Compound & Symmetry & System & Functional & Calculated minimum direct energy gap [eV] \\
\hline
tantalum niobium vanadium oxide (Ta2NbVO10) & Pm & biaxially strained by -2.4% in the (001) plane, cell otherwise fixed & DFT (PBE) & 1.656 \\